Calculated properties

PBE0-D3(BJ)//ωB97X-D3(BJ) run on e + TeOCl → O + TeCl+ + 2e (dissociative ionization, gas phase) (remark: not checked against measurements) finished: thermodynamic threshold energy at 0 K = 12.40 eV
r2SCAN molecular dynamics run on Si3N4, knocked-on nitrogen atom, β-phase Si3N4, 24.8 eV primary knock-on atom from a site off the C3 axes, 3-fold coordinated by Si, 182-atom simulation cell at 0 K, launched roughly 3° off [11-20], 60° from head-on with a bonded neighbour, aimed to miss the N atom 2.5 Å ahead by 1.4 Å, one run finished: displacement of the primary knock-on atom from its lattice site at 2.43 fs = 0.44 Å, displacement of the primary knock-on atom from its lattice site at 3.66 fs = 0.65 Å, displacement of the primary knock-on atom from its lattice site at 5.58 fs = 0.97 Å, displacement of the primary knock-on atom from its lattice site at 7.63 fs = 1.28 Å, displacement of the primary knock-on atom from its lattice site at 11.4 fs = 1.78 Å, displacement of the primary knock-on atom from its lattice site at 17.85 fs = 2.49 Å
r2SCAN+rVV10//rev-vdW-DF2 run on CCHCHCHCCHCHC on Rh(111) with 6.0 preadsorbed O atoms per nm², slab area 1.01 × 10⁻¹⁴ cm² per cell (remark: the same calculation in rev-vdW-DF2 missed its lab check on clean surfaces; the layer rearranges into a higher form than its reference, and a lower one may exist; the slab's lower magnetic state isn't used) finished: formation energy relative to CH4(g) and H2(g) = 9.99 eV, E_ads − E_ads(clean surface), positive if weaker = 1.85 eV
RPBE//r2SCAN+rVV10 run on bare GaN(11-20), reaction GaCl3(g) → GaCl2* + Cl* (dissociative adsorption; GaCl2 goes to the Ga atom and Cl to the N atom) at two bonded surface atoms (bare Ga and bare N), slab model with a 1.14 nm² lateral cell (remark: r2SCAN+rVV10 missed its lab check on barriers; a lower path may exist; its electronic state is in doubt) finished: Ea (relative to the adsorbed state) = 3.19 eV, transition state energy with respect to the isolated reactants = 1.62 eV
ωB97M-V//ωB97X-D3(BJ) run on the gas-phase dissociation HfCp2(OH)⁺ → HfCp2 + OH⁺ (remark: not checked against measurements; a ground state's spin is unsure) finished: 0 K dissociation energy = 13.08 eV
r2SCAN meta-GGA run on wurtzite GaN with Ca on 12.5% of the cation sites and Hf on 12.5% of the cation sites, stress-free, one quasi-random Ga36Ca6Hf6N48 cell, lowest unconstrained path found for polarization reversal in 48 formula units (remark: not checked against measurements) finished: ferroelectric switching barrier = 71.7 meV per formula unit
optB88-vdW//rev-vdW-DF2 run on BH3 on the (0001) surface of ruthenium (remark: the same calculation in rev-vdW-DF2 missed its lab check on binding energies) finished: Gibbs free energy change on adsorption (harmonic) at 200 °C and 10 Pa = -1.58 eV, Gibbs free energy change on adsorption (harmonic) at 300 °C and 10 Pa = -1.32 eV, Gibbs free energy change on adsorption (harmonic) at 400 °C and 10 Pa = -1.07 eV
HISS run on O-vacancy defect near the interface between Al2O3 and GaN(0001), depth 1.1 Å in the amorphous Al2O3 from interface 1 (Ga-polar (0001) GaN/a-Al2O3), site with 2 Al and 1 Ga neighbours (remark: one site in one model; a metastable level in HSE06; includes a wider rearrangement of the stack; not converged with the cell's size; a lower structure may be missing; the same calculation in HSE06 missed its lab check) finished: ε(+2/+1) − E_VBM, GaN = 3.00 eV
HSE06 hybrid DFT run on substitutional Si on the C site near the SiO2/4H-SiC(11-20) interface, on the 4H-SiC side, 3.7 Å from interface 2, site with 4 Si nearest neighbors (remark: one site in one model; includes a wider rearrangement of the stack; not converged with the cell's size; its depth differs with its charge; this method missed its lab check) finished: vertical +4-to-+3 level measured from the valence band maximum of 4H-SiC = 1.42 eV, lattice relaxation energy following the vertical +4 → +3 transition = 0.62 eV, vertical +3-to-+4 level measured from the valence band maximum of 4H-SiC = 0.27 eV, lattice relaxation energy following the vertical +3 → +4 transition = 0.53 eV, configuration-coordinate difference ΔQ between the +4 and +3 charge states = 2.2 amu^½ Å
r2SCAN meta-GGA run on amorphous Ga-Zn oxide (Ga:Zn = 5:1), O atom (neighbours Ga at 1.78 Å (which has 4 O), Ga at 1.82 Å (4 O); 2.51 Å from the defect) at an O vacancy holding two H (charge +1; as unbonded H and H on metal; the missing O was bonded to 3 Ga; nearest metals Ga at 1.7 Å, Ga at 2.1 Å, Ga at 2.5 Å, Ga at 3.0 Å and Ga at 3.4 Å) (remark: a learned potential made the glass; this form is never the stable one in HSE06) finished: local s spin magnetization inside the PAW sphere = 0.002 electrons, p-electron spin moment of the atom within its PAW sphere = 0.067 electrons
RPBE on rescaled r2SCAN geometries (VASP) run on Al [Fm-3m], W on Al's site at the intrinsic stacking fault on (111), relative to its site in the bulk (remark: not checked against measurements; a relaxation didn't converge; the reference site may not be converged) finished: site energy at 1.2 Å from the fault center (hexagonal stacking) = 0.026 eV, E_seg (cubic stacking, 3.5 Å from the fault midplane) = 0.111 eV, E_seg (cubic stacking, 5.8 Å from the fault midplane) = -0.067 eV
r2SCAN+rVV10 run on a free-standing (100) film of 6 cation layers cut from monoclinic (P21/c) ZrO2, with 2 × (O replaced by NH) on each face per 28 Å² cell (remark: not checked against measurements) finished: average bond distance in metal layer 1 counting inward from the surface (mean of top and bottom) = 2.127 Å, average bond distance in metal layer 2 counting inward from the surface (mean of top and bottom) = 2.149 Å, average bond distance in metal layer 3 counting inward from the surface (mean of top and bottom) = 2.145 Å